{"formula": "Cu3Au-type Ni3Mn", "case": "T = 300 K", "xc": "r2SCAN", "cubic force at classical thermal amplitudes (% of harmonic)": 14, "four-phonon share of heat-carrying phonon scattering in per cent": 12, "off-diagonal contribution to lattice thermal conductivity in percent": 1}
{"formula": "monoclinic NpNa5O6", "sg": "C2/m", "case": "T = 300 K", "xc": "r2SCAN", "cubic force at classical thermal amplitudes (% of harmonic)": 18, "four-phonon share of heat-carrying phonon scattering in per cent": 17, "off-diagonal contribution to lattice thermal conductivity in percent": 11}